KSrZrNbO6 (F-43m)
functional: HSE06@PBE
calculated band gap E_g: 4.2 eV

WS2 (Fd-3m), on the lattice of SnS2
functional: HSE06
calculated band gap E_g: 0.0 eV
observed: unstrained WS2 (2H, P63/mmc): band gap 1.35 eV (single crystal, 300 K, indirect, optical absorption)

In5AlN6 (R3)
functional: WC
calculated band gap E_g: 0.2 eV

Pd2CoMn (Pmmm), +2.4% biaxial strain in the (100) plane
functional: revPBE
calculated band gap E_g: 0.0 eV